lanthanum tin oxide La$_3$SnO$_2$ (#139), H on the O site ($\mathrm{H_{O}}$), 1 of 10 replaced by r²SCAN -> substitution energy E$_{sub}$ 5.65 eV
La3AgO6 (P2/m), Lu substituting for La (6-fold site), 1 in 12 by PBEsol -> substitution energy E$_{sub}$ 0.15 eV
InGaPSb (P-4m2), Si substituting for Sb (next to 4 Ga), 1 in 8 by MACE-MPA-0+D3(BJ) (machine-learned potential) -> substitution energy E$_{sub}$ 0.45 eV
zinc-blende boron phosphide (#216), Br on the P site ($\mathrm{Br_{P}}$), 1 of 27 replaced by SCAN+rVV10 -> substitution energy E$_{sub}$ 5.47 eV
intermetallic TaNbSn$_4$ (#140), As on the Sn site ($\mathrm{As_{Sn}}$), 1 of 16 replaced by r²SCAN+SOC -> substitution energy E$_{sub}$ -0.37 eV
calcium palladium aluminum germanide Ca$_2$Pd$_4$AlGe$_3$ (#115), In on the Al site ($\mathrm{In_{Al}}$), 1 of 4 replaced by HSE06 -> substitution energy E$_{sub}$ 0.51 eV
Li$_2$CuAsS$_4$ (#121), Cd on the Li site ($\mathrm{Cd_{Li}}$), 1 of 8 replaced by PBEsol -> substitution energy E$_{sub}$ 1.55 eV
arsenic pentasulfide (As$_2$S$_5$) (#43), Se on the S site ($\mathrm{Se_{S}}$) (next to 2 As), 1 of 30 replaced by MS-PBEl (remark: doubtful: it includes the strain energy of another functional's geometry) -> substitution energy E$_{sub}$ 0.01 eV
zirconium platinum silicide Zr$_3$Pt$_4$Si$_4$ (#12), Al on the Si site ($\mathrm{Al_{Si}}$) (next to 6 Pt and 3 Zr), 1 of 12 replaced by r²SCAN -> substitution energy E$_{sub}$ -0.30 eV
Sb2Se2Te (R-3m), P substituting for Se, 1 in 14 by LDA (remark: doubtful: it includes the strain energy of another functional's geometry) -> substitution energy E$_{sub}$ 1.07 eV
intermetallic MgHfIr$_2$ (#123), Zn on the Mg site ($\mathrm{Zn_{Mg}}$), 1 of 8 replaced by rVV10 (remark: doubtful: it includes the strain energy of another functional's geometry) -> substitution energy E$_{sub}$ 0.51 eV
intermetallic LaRhSn$_2$ (#12), Sr on the La site ($\mathrm{Sr_{La}}$) (14-fold site), 1 of 8 replaced by PBEsol -> substitution energy E$_{sub}$ 0.60 eV
manganese germanide Mn$_2$Ge (#194), Sb on the Ge site ($\mathrm{Sb_{Ge}}$), 1 of 12 replaced by PBEsol -> substitution energy E$_{sub}$ 1.00 eV
silver telluride Ag$_3$Te$_2$ (#3), Au on the Ag site ($\mathrm{Au_{Ag}}$) (10-fold site), 1 of 18 replaced by PET-OMat-S (machine-learned potential) -> substitution energy E$_{sub}$ 0.13 eV
Ag2CO3 (P-6), Si substituting for C (site 1 of 3), 1 in 6 by r²SCAN (remark: doubtful) -> substitution energy E$_{sub}$ -2.09 eV
scandium iridium oxide Sc$_3$IrO (#63), S on the O site ($\mathrm{S_{O}}$), 1 of 6 replaced by HSE06 -> substitution energy E$_{sub}$ 3.01 eV
galena (PbS) (Fm-3m), Y substituting for Pb, 1 in 16 by PET-OMat-S (machine-learned potential) -> substitution energy E$_{sub}$ -3.35 eV
LaAuS2 (Pbcm), Zr substituting for La, 1 in 8 by r²SCAN+D3(BJ)-ATM+SOC -> substitution energy E$_{sub}$ 3.13 eV
intermetallic Ca$_2$Rh$_4$GaSn$_3$ (#21), Bi on the Sn site ($\mathrm{Bi_{Sn}}$) (4-fold site), 1 of 9 replaced by LDA (remark: doubtful: it includes the strain energy of another functional's geometry) -> substitution energy E$_{sub}$ 0.91 eV
BiSbOS2 (Cmme), As substituting for S (4-fold site), 1 in 12 by MACE-MPA-0+D3(BJ) (machine-learned potential) -> substitution energy E$_{sub}$ 1.03 eV
intermetallic YRuIn$_3$ (#221), Pt on the Ru site ($\mathrm{Pt_{Ru}}$), 1 of 6 replaced by MACE-MPA-0 (machine-learned potential) -> substitution energy E$_{sub}$ -1.19 eV
intermetallic Mg$_2$Rh$_9$Zn (#123), Ru on the Rh site ($\mathrm{Ru_{Rh}}$) (site 1 of 4), 1 of 36 replaced by r²SCAN+D3(BJ) -> substitution energy E$_{sub}$ 0.55 eV
niobium telluride Nb$_5$Te$_4$ (#87), La on the Nb site ($\mathrm{La_{Nb}}$) (12-fold site), 1 of 15 replaced by SevenNet-l3i5 (machine-learned potential) -> substitution energy E$_{sub}$ 0.38 eV
6R-tantalum diselenide, W on the Ta site ($\mathrm{W_{Ta}}$) (site 1 of 2), 1 of 8 replaced by rVV10 -> substitution energy E$_{sub}$ 1.58 eV
intermetallic Ti$_2$MoCo (#225), Sc on the Ti site ($\mathrm{Sc_{Ti}}$), 1 of 16 replaced by PBEsol -> substitution energy E$_{sub}$ 0.98 eV
Y5Ag (P4/mmm), Zr substituting for Y (site 1 of 3), 1 in 20 by HSE06 -> substitution energy E$_{sub}$ 0.27 eV
Ge3Si2 (Imm2), P substituting for Si (site 2 of 4), 1 in 20 by PBEsol -> substitution energy E$_{sub}$ 0.48 eV
zinc tungstate (ZnWO$_4$) (#13), Te on the Zn site ($\mathrm{Te_{Zn}}$), 1 of 4 replaced by r²SCAN (remark: doubtful) -> substitution energy E$_{sub}$ 5.48 eV
zinc metasilicate ilmenite, Ge on the Si site ($\mathrm{Ge_{Si}}$), 1 of 8 replaced by LDA (remark: doubtful: it includes the strain energy of another functional's geometry) -> substitution energy E$_{sub}$ 3.22 eV
magnesium zinc oxide Mg$_5$Zn$_3$O$_8$ (#139), Cu on the Mg site ($\mathrm{Cu_{Mg}}$) (site 2 of 2), 1 of 10 replaced by r²SCAN -> substitution energy E$_{sub}$ 4.83 eV
intermetallic La$_4$Au$_3$Ag (#6), Cd on the Ag site ($\mathrm{Cd_{Ag}}$), 1 of 4 replaced by vdW-DF-cx (remark: doubtful: it includes the strain energy of another functional's geometry) -> substitution energy E$_{sub}$ 0.04 eV
K$_5$PdO$_2$Br (#123), Cs on the K site ($\mathrm{Cs_{K}}$) (10-fold site), 1 of 20 replaced by AM05 (remark: doubtful: it includes the strain energy of another functional's geometry) -> substitution energy E$_{sub}$ 0.13 eV